Calculated properties

Q: What does HISS give for the Te-S pair (Te_{Si}–S_{Si}) in c-Si (total spin moment of 1 μB in the +1 charge state and 0 μB in the 0 charge state) (remark: depends on the cell's size)?
A: The mass-weighted displacement ΔQ between the charge states (+1/0) is 0.42 amu^½ Å and the largest displacement of an atom between the charge states (+1/0) is 0.03 Å.

Task: estimate the HISS result for the vacancy-C pair (V_{O}–C_{Si}) in quartz (SiO2) [No. 154] (total magnetic moment 0 μB for q = +2 and 1 μB for q = +1, metastable configuration at q = +2) (remark: one charge is never the lowest (negative U)).
Answer: mass-weighted displacement ΔQ between the charge states (+2/+1) 3.61 amu^½ Å and largest displacement of an atom between the charge states (+2/+1) 0.60 Å

Task: estimate the DD-r2SCAN result for an interstitial Ru atom (Ru_{i}) in 4H-SiC [No. 186] (total spin moment of 0 μB in the +2 charge state and 1 μB in the +1 charge state).
Answer: mass-weighted displacement ΔQ between the charge states (+2/+1) 1.03 amu^½ Å and largest displacement of an atom between the charge states (+2/+1) 0.09 Å

Q: What does r2SCAN meta-GGA give for Mg on Zn's site next to a vacancy of O in wurtzite ZnO [P63mc] (net spin 0 μB at charge +2 and 1 μB at charge +1) (remark: one charge is never the lowest (negative U); the pair isn't bound at some charges)?
A: The mass-weighted displacement ΔQ between the charge states (+2/+1) is 6.50 amu^½ Å and the largest displacement of an atom between the charge states (+2/+1) is 0.50 Å.

Task: estimate the HISS result for an O vacancy (V_{O}) in theta-Al2O3 (O site in a shell of 3 Al, mean radius 1.83 Å, charge states +1 and 0 with net moments of 1 μB and 0 μB respectively, the 0 state being metastable) (remark: one charge is never the lowest (negative U)).
Answer: mass-weighted displacement ΔQ between the charge states (+1/0) 2.20 amu^½ Å and largest displacement of an atom between the charge states (+1/0) 0.26 Å